{"formula": "gaseous GaMe3(NH3)", "case": "name: amminetrimethylgallium", "xc": "binary-encounter-Bethe (BEB) theory on Hartree-Fock orbitals with an ωB97M-V threshold", "remark": "not checked against measurements", "maximum of the total ionization cross section σ_ion(E) for electron collisions [Å²]": 15.8, "incident electron energy at maximum ionization cross section [eV]": 73}
{"formula": "Al₃Sc", "sg": "Pm3̄m", "case": "unsupported 0.94-nm-thick nanosheet with (111) faces, made, 4 ML, T = 300 K, I ∥ [101̄], atomic-sphere projection", "xc": "DFT (r2SCAN)", "proportion of the total ballistic conductance G_bal on the Al and Sc atoms of plane 1 from the top [%]": 24.8, "proportion of the total ballistic conductance G_bal on the Al and Sc atoms of plane 2 from the top [%]": 25.2}
{"formula": "Fe-substituted Pbca ZrO₂ (antipolar orthorhombic), Fe/(all cations) = 18.8%, compensating O vacancy site fraction = 4.69%", "case": "stress-free, Zr₂₆Fe₆O₆₁ SQS supercell, one configuration", "xc": "r2SCAN+rVV10", "remark": "not checked against measurements", "shortest pseudocubic lattice parameter [Å]": 5.016, "intermediate pseudocubic lattice parameter [Å]": 5.066, "long-axis lattice parameter of the pseudocubic cell [Å]": 5.211}
{"formula": "diamond cubic Si", "sg": "Fd3̄m", "case": "oxygen–platinum defect pair (Oᵢ–Pt(Si)), q = +1, S = 1/2, approximate Cs symmetry", "xc": "PBEsol on HSE06 geometries", "remark": "probably depends on the cell's size", "total spin population on the O atoms [electrons]": 0.01, "total spin population on the Pt atoms [electrons]": 0.12, "total spin population on the Si atoms [electrons]": 0.88}
{"formula": "β-Si₃N₄", "case": "iron interstitial, overall spin moment 2 μB when the defect charge is 0, 3 μB when it is -1, metastable arrangement when it is -1", "xc": "HISS", "remark": "this method missed its lab check", "(0/1−) CTL above the VBM [eV]": 5.85, "(0/1−) CTL below the CBM [eV]": 0.77}
{"formula": "In-Ga-O in the amorphous phase (In:Ga at. ratio 1:1)", "case": "O atom (bonded to 4 In; 2.71 Å from the defect) at an O vacancy (charge +2; the missing O was bonded to 3 In; nearest metals In at 1.9 Å, In at 2.3 Å, In at 2.4 Å, In at 3.1 Å and Ga at 3.2 Å)", "xc": "DFT (r2SCAN)", "remark": "such values missed their lab check; a learned potential made the glass", "¹⁷O QCC (C_Q) [MHz]": 2.77, "EFG asymmetry parameter η": 0.45}
{"formula": "Ru(EtCp)2 adsorbed on Ru(10-11)", "xc": "optB88-vdW//rev-vdW-DF2", "remark": "the same calculation in rev-vdW-DF2 missed its lab check on binding energies", "harmonic Gibbs free energy of adsorption at 10 Pa and 200 °C [eV]": -0.32, "harmonic Gibbs free energy of adsorption at 10 Pa and 300 °C [eV]": -0.04, "harmonic Gibbs free energy of adsorption at 10 Pa and 400 °C [eV]": 0.24}
{"formula": "interstitial O in a-InGaZnO₄ at a reduced density of 5.53 g/cm³", "case": "at a site where it rests at charge 0 as a peroxide ion, with O bonded to Zn at 2.06 Å, Ga at 2.23 Å, In at 2.43 Å, and O bonded to Zn at 2.03 Å, In at 2.19 Å, Fermi level at the conduction band minimum, against ½O2", "xc": "HISS", "remark": "a learned potential made the glass; not checked against measurements, and a related check on crystals missed; a single hole may be bound too weakly; one site in one model", "formation energy in charge state -1 [eV]": -0.74}